Compound	Symmetry	Theory	Imaginary dielectric function ε2 (interband only) at 0.5 eV	Imaginary dielectric function ε2 (interband only) at 0.75 eV	Imaginary dielectric function ε2 (interband only) at 1 eV	Imaginary dielectric function ε2 (interband only) at 1.25 eV	Imaginary dielectric function ε2 (interband only) at 1.5 eV	Imaginary dielectric function ε2 (interband only) at 2 eV
SrPd4Ga2Al	R-3m	DFT-r2SCAN	60	27	17	17	13	8.7
Sc₂PdAl₈	P4/mmm, tetragonal	DFT-r2SCAN	22	18	23	27	27	28